RPBE predicts that the (010) surface of GaNbO4 [Cmmm] (13.4 Å film) (remark: doubtful: it includes the strain energy of another functional's geometry) has a surface energy σ of 0.0 J/m2.

optB88-vdW predicts that a (11-20) slab of rhombohedral Pb₂TeS [R-3m] (6.5 Å thick) (remark: doubtful: it includes the strain energy of another functional's geometry) has a surface energy σ of 0.6 J/m2.

GGA-PBEsol predicts that a (001) slab of tetragonal LiTiO₂ [I4₁/amd] (8.4 Å thick) has a surface energy σ of 0.9 J/m2.

GGA-PBE predicts that a (001) slab of monoclinic CoNiGeSi [P2₁/m] (5.9 Å thick) has a surface energy σ of 1.6 J/m2.

LDA gives the (100) surface of matlockite-type BaFCl [P4/nmm] (6.6 Å film) (remark: doubtful: it includes the strain energy of another functional's geometry) a surface energy σ of 0.6 J/m2.

optB88-vdW gives the (10-10) surface of w-BN [P63mc] (4.4 Å film) (remark: doubtful: it includes the strain energy of another functional's geometry) a surface energy σ of 0.6 J/m2.

r2SCAN+D3(BJ) predicts that a (001) slab of orthorhombic CaBi₂ [Cmcm] (9.0 Å thick) (remark: doubtful: it includes the strain energy of another functional's geometry) has a surface energy σ of 0.7 J/m2.

PBEsol+D3(BJ) predicts that the (100) surface of In2S2Se [C2] (14.8 Å film) (remark: doubtful: it includes the strain energy of another functional's geometry) has a surface energy σ of 0.7 J/m2.

CHGNet 0.3.0 (machine-learned potential) gives a (11-20) slab of trigonal In₂GaAlN₄ [P3m1] (6.7 Å thick) a surface energy σ of 0.8 J/m2.

LDA predicts that a (010) slab of monoclinic PdNiGeSi [P2₁/m] (3.4 Å thick) (remark: doubtful: it includes the strain energy of another functional's geometry) has a surface energy σ of 1.6 J/m2.

PET-OMat-S (machine-learned potential) gives a (010) slab of orthorhombic LiTaO₃ [Cmcm] (11.3 Å thick) a surface energy σ of 2.7 J/m2.

r²SCAN gives a (001) slab of CsGaS₂-mC16 (11.0 Å thick) a surface energy σ of 0.4 J/m2.

PET-OMAD-S (machine-learned potential) gives a (110) slab of CaF2-type CoSi₂ (9.4 Å thick) a surface energy σ of 1.9 J/m2.

PET-MAD-S 1.6 (machine-learned potential) gives the (11-20) surface of TiHfCN [R3m] (9.5 Å film) a surface energy σ of 3.5 J/m2.

GGA-PBEsol predicts that the (0001) surface of Nb2Mn [P-3m1] (11.4 Å film) (remark: doubtful: it includes the strain energy of another functional's geometry) has a surface energy σ of 2.7 J/m2.

r²SCAN gives a (001) slab of β-WB (6.2 Å thick) (remark: doubtful: it includes the strain energy of another functional's geometry) a surface energy σ of 3.5 J/m2.